crystal, system, method, remark, nuclear quadrupole interaction constant C_Q(¹¹⁵In) [MHz]
"InGaZnO4 (amorphous, low density, 5.24 g/cm³)", "In atom (bonded to 5 O; 2.78 Å from the defect) at interstitial H (charge +1; as a hydroxyl; nearest metals Zn at 2.6 Å, Zn at 2.6 Å, In at 2.8 Å, In at 2.9 Å and Ga at 3.2 Å)", LAK on r2SCAN geometries, "such values missed their lab check, which had only other elements; a learned potential made the glass", -229